Computed values

[HSE06 on r2SCAN geometries] amorphous In-Ga-Zn oxide (In:Ga:Zn = 1:3:6), Zn atom (bonded to 4 O; 3.83 Å from the defect) at an O vacancy holding one H (charge +1; as H on metal; the missing O was bonded to 2 Ga and 1 Zn; nearest metals Ga at 1.8 Å, Ga at 1.8 Å, Zn at 2.6 Å, Zn at 3.2 Å and Ga at 3.4 Å) (remark: such values missed their lab check; a learned potential made the glass): ⁶⁷Zn NQCC (C_Q) = 12.2 MHz
[r²SCAN] amorphous Ga-Zn oxide (Ga:Zn = 1:5), Zn atom (bonded to 4 O; 3.51 Å from the defect) at an O vacancy holding one H (charge +1; as H on metal; the missing O was bonded to 1 Ga and 3 Zn; nearest metals Ga at 1.8 Å, Zn at 2.1 Å, Zn at 2.6 Å, Zn at 2.8 Å and Ga at 3.2 Å) (remark: such values missed their lab check; a learned potential made the glass): ⁶⁷Zn NQCC (C_Q) = 23.3 MHz, ηQ = 0.82
[LAK on r2SCAN geometries] amorphous In-Zn oxide (In:Zn = 1:3), Zn atom (with a share of the trapped electrons; neighbours O at 1.92, 1.99 and 2.13 Å; nearest metal Zn at 2.39 Å; 1.83 Å from the defect) at an O vacancy with one H 3.9 Å away (charge -1; as H on metal; the missing O was bonded to 1 In and 3 Zn; the metals nearest to the vacant site are Zn at 1.5 Å, Zn at 1.7 Å, Zn at 1.8 Å, Zn at 2.6 Å and Zn at 2.9 Å) (remark: such values missed their lab check; a learned potential made the glass; metals trap two of the electrons, and in HSE06 such forms are almost never as stable as charge +1): ⁶⁷Zn NQCC (C_Q) = 25.2 MHz, ηQ = 0.68
[LAK on r2SCAN geometries] amorphous In-Zn oxide (In:Zn = 2:1), Zn atom (neighbours O at 1.89, 2.06 and 2.08 Å; H at 1.74 Å; nearest metal Zn at 2.94 Å; 1.74 Å from the defect) at an O vacancy holding two H (charge +2; as one H on metal and a hydroxyl; the missing O was bonded to 1 In and 2 Zn; nearest metals Zn at 1.7 Å, In at 2.1 Å, Zn at 2.5 Å, In at 3.4 Å and In at 3.5 Å) (remark: such values missed their lab check; a learned potential made the glass): ⁶⁷Zn NQCC (C_Q) = -16.7 MHz, ηQ = 0.54
[LAK on r2SCAN geometries] In-Zn-O in the amorphous phase (In:Zn at. ratio 1:5), Zn atom (bonded to 3 O; 3.85 Å from the defect) at an O vacancy (charge 0; the missing O was bonded to 1 In and 3 Zn; nearest metals Zn at 1.7 Å, In at 1.8 Å, Zn at 2.1 Å, Zn at 2.2 Å and Zn at 3.2 Å) (remark: such values missed their lab check; a learned potential made the glass; includes a lasting rearrangement of the glass): ⁶⁷Zn NQCC (C_Q) = 54.7 MHz
[LAK on r2SCAN geometries] Ga-Zn-O in the amorphous phase (Ga:Zn at. ratio 5:1), Zn atom (bonded to 5 O; 3.84 Å from the defect) at an O vacancy (charge 0; the missing O was bonded to 3 Ga; nearest metals Ga at 1.5 Å, Ga at 1.6 Å, Ga at 2.8 Å, Ga at 3.1 Å and Ga at 3.7 Å) (remark: such values missed their lab check; a learned potential made the glass): ⁶⁷Zn NQCC (C_Q) = -11.1 MHz
[r²SCAN] amorphous In-Ga-Zn-O (In:Ga:Zn = 2:1:3), Zn atom (neighbours O at 1.97, 2.10, 2.12 and 2.14 Å; H at 1.65 Å; nearest metal Zn at 2.67 Å; 1.65 Å from the defect) at an O vacancy holding one H (charge -1; as H on metal; the missing O was bonded to 1 In and 3 Zn; nearest metals In at 1.6 Å, Zn at 2.0 Å, Zn at 2.0 Å, Zn at 2.2 Å and Zn at 3.1 Å) (remark: such values missed their lab check; a learned potential made the glass; it may ionize in a larger cell; metals trap two of the electrons, and in HSE06 such forms are almost never as stable as charge +1): ⁶⁷Zn NQCC (C_Q) = -23.2 MHz, ηQ = 0.71
[LAK on r2SCAN geometries] Ga-Zn-O in the amorphous phase (Ga:Zn at. ratio 1:2), Zn atom (bonded to 4 O; 2.48 Å from the defect) at interstitial H (charge -1; as a hydroxyl; nearest metals Zn at 2.5 Å, Ga at 2.5 Å, Zn at 2.6 Å, Zn at 2.7 Å and Zn at 3.0 Å) (remark: such values missed their lab check; a learned potential made the glass; metals trap two of the electrons, and in HSE06 such forms are almost never as stable as charge +1; includes a lasting rearrangement of the glass): ⁶⁷Zn NQCC (C_Q) = 29.1 MHz